DFT results

Formula	Symmetry	Case	Functional	Result
Y3Sc2InSb6	P3m1	-	DFT-r2SCAN	bulk modulus K 63 GPa
HfZr3O8	P-4m2	+1.2% uniaxial strain along [001]	DFT-PBE	strain energy per atom 1.200 meV atom⁻¹; uniaxial stress (tension positive) 2.860 GPa